Simulation summary

We ran transition-state theory on optB88-vdW//r2SCAN+rVV10 (no better than guessing on published processes) on the initial uptake of RuO4 after the inhibitor butylamine (100 Pa; a full layer wherever it stays) on bare Ru(0001) vs. methylated amorphous SiO2 standing in for SiOCH, σ(Si-CH3) = 2.8 nm⁻², σ(OH) = 1.4 nm⁻² (10 Pa precursor partial pressure) (remark: r2SCAN+rVV10 missed its lab check on sticking probabilities; first steps on ideal surfaces, not a film's selectivity; one patch of a glass that a learned potential made; the slab may have a lower form; this approach missed its lab check on selectivity; uptake on Ru(0001) may be too high; uptake on SiOCH may be too low) and found that its log10 of the uptake rate on Ru(0001) over that on SiOCH (150 °C) is 12.0, its log10 of the uptake rate on Ru(0001) over that on SiOCH (250 °C) is 10.5 and its log10 of the uptake rate on Ru(0001) over that on SiOCH (350 °C) is 9.5.